DFT results

[vdW-DF3-opt1] YZrZn2, (110)-cut slab, film thickness ~7 Å, plane indexed on the ordered lattice, La replacing the outermost Y atoms: density of states within about 0.2 eV of the Fermi energy = 1.101 states/eV per atom